Calculated properties

CSi (P63mc, No. 186), interstitial Al at the C core of the basal 30° Shockley partial, 4H polytype, Burgers vector 1/3⟨1-100⟩, line along ⟨11-20⟩, glide plane (0001), core structure: glide set, with its core atoms paired along the line, one defect per 12.3 Å of line by HSE06 on r2SCAN geometries (remark: the same calculation in r2SCAN missed its lab check in Si) -> defect–dislocation binding energy at midgap E_F, q = +1 at the core and q = +3 in the bulk, positive for attraction 4.36 eV, binding energy to the dislocation in charge state +1 (positive = attractive) 5.57 eV